First-principles data

- tetragonal MgGa<sub>2</sub>SnAs<sub>4</sub>(102) slab (I-42m): RPBE (remark: on (102), N next to Ga, H to As) activation barrier E<sub>a</sub> for dissociating gaseous NH<sub>3</sub> on the surface, calculated with the RPBE functional 0.32 eV, RPBE activation energy for NH<sub>3</sub>* dissociation 1.20 eV, DFT-RPBE transition state energy for dissociative chemisorption of NH<sub>3</sub> 0.325 eV, final-state energy E<sub>FS</sub> for NH<sub>3</sub> dissociation (adjacent fragments, RPBE) 0.15 eV
- tetragonal Sc<sub>4</sub>O<sub>5</sub>(130) slab (I4/m): r²SCAN molecular H<sub>2</sub> adsorption energy (DFT, r2SCAN) -0.16 eV
- hexagonal V<sub>36</sub>Rh<sub>17</sub>GeC<sub>18</sub> (P-6m2): r²SCAN net magnetic moment μ 0.00 μ_B/atom
- orthorhombic RbCu<sub>2</sub>VS<sub>4</sub> (Ama2): r²SCAN net magnetic moment μ 0.00 μ_B/atom
- monoclinic In<sub>7</sub>GaO<sub>12</sub> (C2/c): HSE06 net magnetic moment μ 0.00 μ_B/atom
- orthorhombic Sc<sub>4</sub>As<sub>3</sub>S (Cmmm): r²SCAN net magnetic moment μ 0.00 μ_B/atom
- orthorhombic Ba<sub>4</sub>Ce<sub>2</sub>O<sub>7</sub> (Cmce): r²SCAN elastic shear modulus 22 GPa, Young's modulus E 58 GPa
- cubic HfNi<sub>4</sub>Pd (F-43m): PBEsol net magnetic moment μ 0.00 μ_B/atom